Calculations on LaAu4Pd (F-43m) with revTPSS yield a formation enthalpy of -0.47 eV atom⁻¹. Calculations on Ca3Mg2Cu2As4 (P-3m1) with vdW-DF3-opt1 yield a formation enthalpy of -0.91 eV atom⁻¹. Calculations on Ag2InGaSe2Te2 (C2) with r2SCAN+D3(BJ)-ATM yield a formation enthalpy of -0.41 eV atom⁻¹. Calculations on Na3LaAc2Te6 (C2/m) with PET-OMat-S (machine-learned potential) yield a formation enthalpy of -1.41 eV atom⁻¹. With HSE06, we obtain for ordered Sn2.5Ge0.5C2 (Cm) a formation enthalpy of 0.77 eV atom⁻¹. Calculations on NbWGeC3 (P3m1) with RPA@r2SCAN yield a formation enthalpy of 0.45 eV atom⁻¹. Calculations on ordered Zr0.25Ti0.75Te2 (R-3m) with rVV10 yield a formation enthalpy of -0.67 eV atom⁻¹. Calculations on CdZn2SeTe2 (Imm2) with PET-OMAD-S+D3(BJ) (machine-learned potential) yield a formation enthalpy of -0.38 eV atom⁻¹. Calculations on LuSc2F9 (R-3) with PET-MAD-S 1.6 (machine-learned potential) yield a formation enthalpy of -4.25 eV atom⁻¹. With MACE-MPA-0 (machine-learned potential), we obtain for Au2Al2SeS3 (C2) a formation enthalpy of -0.58 eV atom⁻¹. Calculations on Sn6SeTe5 (C2/m) with PET-OMAD-S (machine-learned potential) yield a formation enthalpy of -0.32 eV atom⁻¹. Calculations on ZnAl2O4 (Cmcm) with PBEsol yield a formation enthalpy of -2.53 eV atom⁻¹. Experiment gives ZnAl2O4 (cubic, Fd-3m) a formation enthalpy of -2067 kJ/mol. Calculations on NiPt3Co4 (C222) with PET-OMat-S (machine-learned potential) yield a formation enthalpy of -0.06 eV atom⁻¹. With r2SCAN, we obtain for Zr2TiC3 (Immm) a formation enthalpy of -0.99 eV atom⁻¹. With HSE06, we obtain for Ta8Au (I4/mmm) a formation enthalpy of -0.08 eV atom⁻¹. Calculations on ThOHI (R-3m) with r2SCAN+rVV10 (remark: doubtful: it includes the strain energy of another functional's geometry) yield a formation enthalpy of -2.43 eV atom⁻¹.